Simulation summary

Within PBE, for the best-conducting or the mean polarisation, SrPt2Si2 [I4/mmm, No. 139] (wavelength: 800, thickness: 10) is found to have a lowest plasmon energy for the electric field along the most conductive direction or averaged over directions of 15.33 eV. CaCu4P2 [R-3m, No. 166] was studied in r2SCAN+rVV10, for the best-conducting or the mean polarisation, where its lowest plasmon energy for the electric field along the most conductive direction or averaged over directions equals 0.81 eV.